{"compound": "PuO", "space_group": "R-3m, rhombohedral", "system": "+2.4% axial strain in the [1-100] direction", "method": "TM", "magnetic moment per atom [Bohr magnetons per atom]": 0.00}